Zr2Cu2SiGeAs2 in P-4m2 was studied in SOGGA, where its ΔE_mix vs. P4/nmm ZrCuGeAs and P4/nmm ZrCuSiAs equals 2.320 meV atom⁻¹.